{"compound": "fluorinated monoclinic HfO2(-111), with 18.3 F per nm²", "system": "reaction Hf* + F* + HCl(g) → HfCl* + HF(g) at a top Hf atom (originally bonded to 6 F; already out on the surface, 6.3 Å from its lattice site), in a rebuilt form of the surface, 1.31 nm² cell", "method": "HSE06-D3(BJ)//r2SCAN+rVV10", "remark": "not checked against measurements; the surface has many rebuilt forms, and lower ones may exist; the surface is metastable, as it has a lower form", "reaction energy of ligand uptake [eV]": 0.13}